Calculated properties

Within DFT (PBEsol), Hf2ZrScNb4 in Cm is found to have a formation energy per atom of 0.1 eV atom⁻¹.
Within PBEsol+DMFT, HfTiAg in P4/mmm is found to have a largest long-lived d-shell local moment in the paramagnetic state of 0.107 Bohr magnetons, a largest unscreened (instantaneous) d-shell local moment of 1.651 Bohr magnetons and a quasiparticle mass enhancement of 1.092.